Calculated properties

crystal & space group & functional & remark & average F-site bond length (2 nearest neighbors) [angstrom] \\
\hline
Se$_{2}$F & C2/m & rev-vdW-DF2 & doubtful & 2.301 \\